Calculated properties

| crystal | space group | system | theory | remark | initial-state ΔBE(O 1s) vs. defect-free crystal (single atom at r = 3.0 Å from defect center) [eV] | initial-state ΔBE(O 1s) vs. defect-free crystal (single atom at r = 3.1 Å from defect center) [eV] | initial-state ΔBE(O 1s) vs. defect-free crystal (single atom at r = 3.3 Å from defect center) [eV] | O 1s binding energy shift from the defect-free crystal in the initial-state approximation, for one atom 3.6 Å from the defect centre (lower value of 2 site types at this distance) [eV] | O 1s BE(defective) − BE(pristine), initial state only, single atom, higher-valued of 2 kinds of site at 3.6 Å from the defect centre [eV] | initial-state ΔBE(O 1s) vs. defect-free crystal (single atom at r = 4.8 Å from defect center) [eV] |
|---|---|---|---|---|---|---|---|---|---|---|
| HfZrO4 | Pc | Ti on Hf's site next to interstitial H, polar orthorhombic phase, Hf and Zr in alternate (001) planes, charge +1 | r2SCAN | such values missed their lab check | 0.47 | 0.26 | 0.12 | 0.13 | 0.22 | 0.24 |